Cd3SbBr2Cl (Pm) | PBEsol | theoretical smallest direct gap: 0.545 eV
tetragonal Zr2Ti2GeSi (P4mm), -1% biaxial strain in the (001) plane | r2SCAN | density of states within about 0.2 eV of the Fermi level: 0.822 states/eV per atom | energy relative to the unstrained cell: 3.087 meV/atom | mean in-plane stress, positive in tension: -2.763 GPa
HfPt8 (I4/mmm) | r2SCAN | energy of formation: -0.56 eV/atom
trigonal SiGe (P-3m1) | HSEsol | theoretical band gap: 0.68 eV; vs experiment: Si0.5Ge0.5 (alloy, amorphous): optical gap 1.45 eV (film, hydrogenated a-Si,Ge:H, about 50 at.% Ge, glow discharge, Tauc plot)